Simulation summary

formula, system, method, remark, result
(001)-oriented anatase TiO₂ after surface hydroxylation (4.7 × 10¹⁴ terminal OH groups/cm²), "surface Ti atom (bonded to 5 O, and to O of the adsorbate; 1.6 Å below the adsorbate-free surface's top heavy atom) beside intact adsorbed O3, surface coverage 0.78 nm⁻²", HSE06 ΔSCF on r2SCAN+rVV10 geometries, "the real surface's full reconstruction is left out; its calibration, in a metal, may not carry over; less sure for a transition metal in a compound", "Ti 2p3/2 core ionization energy (relative to the vacuum level of the surface with no adsorbate, calibrated using one experimental peak) 463.76 eV"
clean C54-TiSi₂(001) slab, "surface Ti atom (bonded to H and 8 Si; level with the adsorbate-free surface's top heavy atom) beside intact adsorbed SiH3Cl, surface coverage 0.64 nm⁻²", r2SCAN ΔSCF on r2SCAN+rVV10 geometries, "its lab check passed, but had no case like this; the thin slab distorts; the surface is metastable, as it has a lower form; its calibration, in a metal, may not carry over; at best metastable, as a reacted form is lower", "Ti 2p3/2 core-level binding energy (CLBE, Fermi-level reference, aligned to one measured peak) 453.94 eV"
"Ge(100)-(2×1), with one OH and one H on each dimer, and every OH on the same side of the row", "Ti atom (in C6H18N3Ti; bonded to 3 N, and to O of the surface) of the adsorbed product of the step O-H* + Ti(NMe2)4 → O-Ti(NMe2)3* + HNMe2, coverage 0.78 per nm²", PBEsol ΔSCF on r2SCAN+rVV10 geometries, "its lab check passed, but had no case like this; its calibration, in a metal, may not carry over; the product may have lower forms; less sure, as electrons probably drifted into a level that the hole pulls down; less sure for a transition metal in a compound", "Ti 2p3/2 core ionization energy (relative to the vacuum level of the surface with no adsorbate, calibrated using one experimental peak) 460.06 eV"
α-cristobalite SiO₂(101) with 4.9 Q³ silanols/nm², "Ti atom (in C9H17N2O3Ti; bonded to 2 N and C, and to O of the surface) of the adsorbed product of the step O-Ti(C5H5)(NMe2)2* + O3 → O-Ti(NMe2)2(C5H5O3)* (earlier: TiCp(NMe2)3 binds at O-H and loses NMe2 as HNMe2), surface coverage 0.61 nm⁻²", PBEsol ΔSCF on r2SCAN+rVV10 geometries, "its lab check passed, but had no case like this; its calibration, in a metal, may not carry over; the product may have lower forms; less sure for a transition metal in a compound", "Ti 2p3/2 core ionization energy (relative to the vacuum level of the surface with no adsorbate, calibrated using one experimental peak) 461.70 eV"
orthorhombic Hf₀.₅Zr₀.₅O₂ sandwiched between two TiN(111) electrodes with 5.6 extra O/nm², Ti atom (bonded to 3 N at 2.08 to 2.09 Å and 2 O at 2.17 to 2.28 Å; 3.3 Å from the defect's centre; in the electrode's outer plane that the polarization points towards) at H on O's site (1.9 Å into the orthorhombic Hf0.5Zr0.5O2 from the electrode's outer plane that the polarization points towards) in a stack, PBEsol ΔSCF on r2SCAN geometries, atoms' shifts narrowly missed their lab check; one small model of the interface; the oxide has a head-to-head domain wall, "Ti 2p3/2 XPS peak position in binding energy (E_F = 0, calibrated to one measured peak) 455.17 eV; ΔBE of Ti 2p (reference: mean line inside the electrode, defect absent) -0.43 eV; Ti 2p core-level shift in the initial-state approximation, relative to the average for atoms inside the electrode in the absence of the defect -0.28 eV; Ti 2p CLS, final-state part (ref. electrode interior mean, no defect) -0.15 eV"
a-HfO₂/a-SiO₂ between TiN(001) electrodes with 1.7 extra O atoms per nm², Ti atom (bonded to 6 N at 1.72 to 2.54 Å; bonded to the added N; 0.4 Å outside the electrode's outer plane against the amorphous SiO2) at N on O's site (2.1 Å into the amorphous SiO2 from the electrode's outer plane) in a stack, r2SCAN ΔSCF, "atoms' shifts narrowly missed their lab check; one small model of the interface; the stack has a lower, rebuilt form", "Ti 2p3/2 XPS peak position in binding energy (E_F = 0, calibrated to one measured peak) 455.38 eV; ΔBE of Ti 2p (reference: mean line inside the electrode, defect absent) 0.25 eV"
clean (100) surface of TiN, "surface Ti atom (bonded to 5 N, and to I of the adsorbate; level with the adsorbate-free surface's top heavy atom) beside reacted HI (split into I (on Ti) and H (on Ti)), surface coverage 0.86 nm⁻²", r2SCAN ΔSCF on r2SCAN+rVV10 geometries, "its lab check passed, but had no case like this; its calibration, in a metal, may not carry over; other products may be lower", "Ti 2p3/2 core-level binding energy (CLBE, Fermi-level reference, aligned to one measured peak) 455.08 eV"
"Ta₂O₅ (amorphous, 4.7 surface OH per nm²)", "Ti atom (in C4H12N2Ti; bonded to 2 N, and to 3 O of the surface) of the adsorbed product of the step O-H* + O-Ti(NMe2)3* → (O)2Ti(NMe2)2* + HNMe2 (earlier: Ti(NMe2)4 binds at O-H and loses NMe2 as HNMe2), surface coverage 0.79 nm⁻²", HSE06 ΔSCF on r2SCAN+rVV10 geometries, "its lab check passed, but had no case like this; one small patch, and a learned potential made the glass; the surface is metastable, as it has a lower form; its calibration, in a metal, may not carry over; the product may have lower forms; less sure for a transition metal in a compound", "Ti 2p3/2 core ionization energy (relative to the vacuum level of the surface with no adsorbate, calibrated using one experimental peak) 460.97 eV"
uncovered (0001) face of titanium, "surface Ti atom (bonded to H and 9 Ti, and to N of the adsorbate; 0.1 Å above the adsorbate-free surface's top heavy atom) beside the adsorbed product of the step N2H4 → NHNH2* + H* (N2H4 dissociates at a bond to H), surface coverage 0.84 nm⁻²", PBEsol ΔSCF on r2SCAN+rVV10 geometries, "its lab check passed, but had no case like this; the product may have lower forms", "Ti 2p3/2 core-level binding energy (CLBE, Fermi-level reference, aligned to one measured peak) 453.84 eV; E_B(Ti 2p3/2) − E_B(substrate Ti 2p3/2) 0.10 eV"
uncovered (111) face of iridium, "Ti atom (in C6H18N3Ti; bonded to 3 N, and to 3 Ir of the surface) of the adsorbed product of the step Ti(NMe2)4 → Ti(NMe2)3* + NMe2*, surface coverage 0.98 nm⁻²", RPBE ΔSCF on r2SCAN+rVV10 geometries, "its lab check passed, but had no case like this; its calibration, in a metal, may not carry over; the product may have lower forms; less sure for a transition metal in a compound", "Ti 2p3/2 core-level binding energy (CLBE, Fermi-level reference, aligned to one measured peak) 454.75 eV"
"HfO₂ (amorphous, 6.7 surface OH per nm²)", "Ti atom (bonded to 4 I, and to 2 O of the surface) of intact adsorbed TiI4, surface coverage 0.84 nm⁻²", r2SCAN ΔSCF on r2SCAN+rVV10 geometries, "its lab check passed, but had no case like this; one small patch, and a learned potential made the glass; its calibration, in a metal, may not carry over; less sure, as electrons probably drifted into a level that the hole pulls down; less sure for a transition metal in a compound", "Ti 2p3/2 core ionization energy (relative to the vacuum level of the surface with no adsorbate, calibrated using one experimental peak) 461.79 eV"
uncovered (111) face of rhodium, "Ti atom (bonded to 4 Br, and to 4 Rh of the surface) of intact adsorbed TiBr4, surface coverage 1.01 nm⁻²", r2SCAN ΔSCF on r2SCAN+rVV10 geometries, "its lab check passed, but had no case like this; partly dissociated, with a bond stretched by over 18%; its calibration, in a metal, may not carry over; less sure for a transition metal in a compound", "Ti 2p3/2 core-level binding energy (CLBE, Fermi-level reference, aligned to one measured peak) 454.70 eV"
uncovered (100) face of copper, "Ti atom (in C6H18N3Ti; bonded to 3 N, and to 3 Cu of the surface) of the adsorbed product of the step Ti(NMe2)4 → Ti(NMe2)3* + NMe2*, surface coverage 0.99 nm⁻²", r2SCAN ΔSCF on r2SCAN+rVV10 geometries, "its lab check passed, but had no case like this; its calibration, in a metal, may not carry over; the product may have lower forms; less sure for a transition metal in a compound", "Ti 2p3/2 core-level binding energy (CLBE, Fermi-level reference, aligned to one measured peak) 455.14 eV"